Task: estimate the HSE result for LaSm(BO₃)₂ (R3̄, rhombohedral).
Answer: density 5.06 g/cm³ and energy above competing phases 49 meV/atom